Computed values

According to r2SCAN, a stack of orthorhombic HfO2(100) on amorphous Al2O3 (interface 1) (remark: one small model of the interface; the same calculation in HSE06 missed its lab check) has a valence band offset (VBM of orthorhombic HfO2 less that of amorphous Al2O3) of -0.40 eV and a conduction band offset (CBM of amorphous Al2O3 less that of orthorhombic HfO2) of -0.11 eV.